Simulation summary

Compound	System	Method	Remark	Hf 4f7/2 relative binding energy (substrate line set to zero) [eV]	Initial-state Hf 4f7/2 chemical shift referenced to the substrate signal [eV]	Final-state (screening) contribution to the Hf 4f7/2 binding energy shift from the substrate line [eV]
clean (001) face of HfO$_2$ in the monoclinic phase	surface Hf atom (bonded to 6 O; 0.8 Å below the adsorbate-free surface's top heavy atom) beside intact adsorbed BF3, adsorbed at a surface density of 0.95 × 10¹⁴ per cm²	r2SCAN ΔSCF on r2SCAN+rVV10 geometries	its lab check passed, but had no case like this; the surface is metastable, as it has a lower form; partly dissociated, with a bond stretched by over 18%; at best metastable, as a reacted form is lower; a bond of the surface opens; less sure for a transition metal in a compound	0.07	-0.13	0.20